DFT results

SF4 adsorbed on the clean Cu(111) surface, molecular adsorption, coverage 1.14 nm⁻²
functional: rev-vdW-DF2
shortest interfacial S-Cu bond, adsorbate S to substrate Cu: 2.50 Å